DFT results

With r²SCAN, we obtain for Ba2Cd2Au4ZnCu [C222] (on the lattice of Ba2Cd2Au4ZnAg) a mean distance to the nearest neighbour of 2.912 Å and a mean distance from the Cu site to its 8 nearest neighbours of 2.969 Å.

Calculations on RhAs [P6$_{3}$/mmc, #194] (in the RhSb lattice) with r²SCAN yield a mean distance to the nearest neighbour of 2.690 Å and a mean distance from the As site to its 6 nearest neighbours of 2.690 Å.